We ran rVV10 on Al1 In1 Se3 in No. 160 and found that its volume per atom is 26.5 A^3/atom.

When Au1 V2 in No. 69 is calculated with PBEsol, the volume per atom is 14.3 A^3/atom.

We ran HSE06 on YCuO3 in Pbcm and found that its volume per atom is 12.0 A^3/atom.

When Hf4Co2Ni2SiGe7 in Cm is calculated with r²SCAN, the volume per atom is 15.2 A^3/atom.

We ran HSE06 on Sc2Ti2MoAl3 in F222 and found that its volume per atom is 17.3 A^3/atom.

When Al3Ga3As2Sb4 in C222 is calculated with SevenNet-l3i5 (machine-learned potential), the volume per atom is 22.5 A^3/atom.

We ran PBEsol on H4 Li3 Na1 Se4 in No. 3 and found that its volume per atom is 19.0 A^3/atom.

When Pt1 Rh4 in No. 87 is calculated with PBEsol, the volume per atom is 13.8 A^3/atom.

We ran r²SCAN on Au2 In1 Sb1 in No. 166 and found that its volume per atom is 22.9 A^3/atom.

When Lu1 N12 W4 Y3 in No. 5 is calculated with PBEsol, the volume per atom is 14.5 A^3/atom.

We ran r²SCAN on In2 Mg1 N6 Si2 Zn1 in No. 1 and found that its volume per atom is 12.0 A^3/atom.

When Ca2 Ge3 Pd2 Sn1 in No. 8 is calculated with PET-MAD-S 1.6 (machine-learned potential), the volume per atom is 19.9 A^3/atom.